Relaxed structures from a DFT study of rock-salt MgO with 1 Al for Mg and 1 N for O in 16 formula units; lowest arrangement found, stress-free

They can include metastable forms, forms that only their symmetry keeps from distorting, and reference structures, such as a clean host or a free molecule. Many lattices were held, and may come from another functional. Learned potentials proposed many of the starting structures, and made any amorphous part.

A crystal, started in the rock salt structure (AlMg15NO15), relaxed in PBEsol with the lattice free:
{"group": "I4mm", "cell": {"a": 8.416, "c": 8.408}, "sites": [["Al", "2a", 0, 0, 0.7411], ["Mg", "2a", 0, 0, 0.2622], ["Mg", "4b", 0, 0.5, 0.2506], ["Mg", "8c", 0.2496, 0.2496, 0.2508], ["Mg", "8d", 0, 0.2468, 0.5008], ["Mg", "8d", 0, 0.2492, 0.0007], ["N", "2a", 0, 0, 0.5136], ["O", "2a", 0, 0, 0.9821], ["O", "4b", 0, 0.5, 0.0006], ["O", "8c", 0.2471, 0.2471, 0.0009], ["O", "8d", 0, 0.2414, 0.7532], ["O", "8d", 0, 0.2519, 0.2485]]}

A crystal, started in the rock salt structure (AlMg15NO15), relaxed in r2SCAN+rVV10 with the lattice free:
{"group": "I4mm", "cell": {"a": 8.369, "c": 8.361}, "sites": [["Al", "2a", 0, 0, 0.741], ["Mg", "2a", 0, 0, 0.2618], ["Mg", "4b", 0, 0.5, 0.2506], ["Mg", "8c", 0.2495, 0.2495, 0.2508], ["Mg", "8d", 0, 0.2469, 0.5006], ["Mg", "8d", 0, 0.2493, 0.0007], ["N", "2a", 0, 0, 0.5134], ["O", "2a", 0, 0, 0.9828], ["O", "4b", 0, 0.5, 0.0006], ["O", "8c", 0.2471, 0.2471, 0.0009], ["O", "8d", 0, 0.2415, 0.7532], ["O", "8d", 0, 0.252, 0.2485]]}

A crystal, started in the rock salt structure (AlMg15NO15), relaxed in LDA with the lattice free:
{"group": "I4mm", "cell": {"a": 8.32, "c": 8.313}, "sites": [["Al", "2a", 0, 0, 0.7413], ["Mg", "2a", 0, 0, 0.2614], ["Mg", "4b", 0, 0.5, 0.2506], ["Mg", "8c", 0.2495, 0.2495, 0.2508], ["Mg", "8d", 0, 0.2471, 0.5006], ["Mg", "8d", 0, 0.2494, 0.0008], ["N", "2a", 0, 0, 0.5131], ["O", "2a", 0, 0, 0.983], ["O", "4b", 0, 0.5, 0.0006], ["O", "8c", 0.2472, 0.2472, 0.0009], ["O", "8d", 0, 0.2417, 0.7533], ["O", "8d", 0, 0.252, 0.2485]]}
